Calculated properties

According to RPBE//rev-vdW-DF2, the reaction Ir(cod)(Cp)* → Ir(cod)* + (Cp)* on Ir(211) (cod: 1,5-cyclooctadiene) (remark: this method puts whole depositions too far uphill) has an energy change of the surface reaction, each species adsorbed on its own of -3.33 eV.
According to PBEsol, wurtzite GaN with B on 4.17% of the cation sites (stress-free, one quasi-random Ga46B2N48 cell, lowest unconstrained path found for polarization reversal in 48 formula units) (remark: not checked against measurements) has a ferroelectric switching barrier of 107.6 meV per formula unit.
At the r2SCAN + T-matrix and Boltzmann transport level, an As-for-Ga substitution (As_Ga) in GaInO4Zn (R3m) (ordered model, charge +2, no free-carrier scattering, 1e20 defects/cm³) (remark: this method missed its lab check on dopants that give free carriers; the defect's scattering is probably a little low; the real, disordered material conducts heat much less well) shows an average rate of phonon scattering by defects at 0.5 THz from bond-stiffness changes alone of 0.0087 ns⁻¹, an average rate of phonon scattering by defects at 1 THz from bond-stiffness changes alone of 0.12 ns⁻¹, an average rate of phonon scattering by defects at 1.5 THz from bond-stiffness changes alone of 0.53 ns⁻¹, an average rate of phonon scattering by defects at 2 THz from bond-stiffness changes alone of 1.8 ns⁻¹, an average rate of phonon scattering by defects at 3 THz from bond-stiffness changes alone of 27 ns⁻¹ and an average rate of phonon scattering by defects at 4 THz from bond-stiffness changes alone of 34 ns⁻¹.
According to r²SCAN, a vacancy of N next to a vacancy of Si in beta-Si3N4 (P63/m) (on the N site with 3 Si neighbours at a mean 1.73 Å, net spin 3 μB at charge +2 and 2 μB at charge +1) (remark: the same atoms are lower as another defect; the spin is unsure; one charge would lose its carrier to a band; this method missed its lab check) has a double donor level (2+/+) above E_v of -0.23 eV and a double donor level (2+/+) below E_c of 5.22 eV.
According to LAK on r2SCAN geometries, an O atom (bonded to 4 In; 3.89 Å from the defect) at an O vacancy (charge +2; the missing O was bonded to 3 In; nearest metals In at 2.3 Å, In at 2.4 Å, In at 2.5 Å, In at 2.8 Å and Ga at 3.7 Å) in amorphous indium gallium oxide with an atomic In:Ga ratio of 3:1 (remark: such values missed their lab check; a learned potential made the glass; the sign means little, as η is near 1) has a ¹⁷O quadrupolar coupling constant C_Q of -1.92 MHz.
At the r2SCAN+rVV10 level, the reaction O-H* + HfCp(OMe)3 → O-Hf(C5H5)(OMe)2* + MeOH (HfCp(OMe)3 = (cyclopentadienyl)trimethoxohafnium) at a full inhibitor layer of (dimethylamino)trimethylsilane (bound by SiMe3(NMe2) + H* → SiC3H9* + C2H7N; 2.8 per nm²) on amorphous SiO2 with 4.1 OH per nm² (1.45 nm² cell) (remark: not checked against measurements; one patch of a glass that a learned potential made; the slab has a lower form) shows an E_TS relative to the separated reactants of 0.58 eV, an activation barrier from the adsorbed state of 1.32 eV, a ΔE_TS = E_TS(with inhibitor) − E_TS(without inhibitor), best site on each surface of 1.72 eV, a reaction energy to the adsorbed products, relative to the separated reactants of 0.47 eV and a ΔE_rxn (separated reactants → separated products) of 0.79 eV.
At the r²SCAN level, the N-for-O substitution in amorphous In-Zn oxide with 1 In to every 3 Zn (at an O site originally bonded to Zn at 1.99 Å, Zn at 2.02 Å, In at 2.13 Å, In at 2.30 Å, Fermi level at the conduction band minimum, against ½N2 and ½O2) (remark: a learned potential made the glass; not checked against measurements, and a related check on crystals missed; one site in one model; the holes would rather be in the valence band) shows a formation energy in charge state +1 of 5.86 eV.
According to r2SCAN ΔSCF, an O atom (neighbours In at 2.12 Å (which has 5 O), In at 2.20 Å (6 O), In at 2.31 Å (6 O), In at 2.33 Å (5 O)) in amorphous indium gallium oxide with an atomic In:Ga ratio of 2:1 (defect-free, quenched sample 1) (remark: not checked against measurements; a learned potential made the glass) has an O 1s XPS binding energy shift vs. the mean over O atoms in the defect-free film of -0.16 eV.
According to RPBE//rev-vdW-DF2, ScHCp2 adsorbed on Al/Sc-terminated Al3Sc(111) (remark: the same calculation in rev-vdW-DF2 missed its lab check) has a formation energy with Sc(s), CH4(g) and H2(g) as reference states of 10.55 eV.
At the HSE06 on r2SCAN geometries level, an In atom (neighbours O at 2.16, 2.18, 2.20, 2.20, 2.22 and 2.30 Å; nearest metal In at 3.18 Å; 5.02 Å from the defect) at an O vacancy holding one H (charge 0; as H on metal; the missing O was bonded to 3 In and 1 Ga; nearest metals Zn at 1.7 Å, Ga at 1.8 Å, In at 2.5 Å, Zn at 2.9 Å and Zn at 3.5 Å) in a-InGaZnO (In:Ga:Zn = 3:1:2) (remark: a learned potential made the glass; this form is never the stable one in HSE06) shows a s-projected atomic spin population (PAW sphere) of 0.006 electrons, a p-projected spin density integrated over the atomic PAW sphere of 0.004 electrons and an on-site d spin population (PAW sphere) of 0.001 electrons.
According to scalar-relativistic ωB97M-V, the P + Ge system (two neutral atoms in free space) (lowest electronic state found, classical scattering by the repulsive part of the potential, by centre-of-mass energy) (remark: not checked against measurements) has a momentum-transfer cross section at 100 eV of 3.26 Å², a momentum-transfer cross section at 300 eV of 1.89 Å², a momentum-transfer cross section at 1000 eV of 0.976 Å² and a momentum-transfer cross section at 3000 eV of 0.456 Å².
According to rev-vdW-DF2//r2SCAN+rVV10, the reaction Ru(tmm)(CO)3 → Ru(tmm)(CO)2* + CO* (Ru(tmm)(CO)3 = tricarbonyl(trimethylenemethane)ruthenium) at a full inhibitor layer of 1,2,4-triazole (bound by triazole → C2H3N3*; 3.8 per nm²), less one molecule per cell, on Ru (0001), bare (1.57 nm² cell) (remark: not checked against measurements; the inhibitors move aside, over an unknown barrier; the top may be a constrained point on the way into the layer) has an E_TS relative to the separated reactants of -0.42 eV and a ΔE_TS = E_TS(with inhibitor) − E_TS(without inhibitor), best site on each surface of 2.91 eV.